Simulation summary

[DFT-r2SCAN] ScZr3N4 (space group Pm-3m), face: (5 1 1): contribution of {511} to the surface area of the equilibrium crystal shape (ECS) = 0.0 %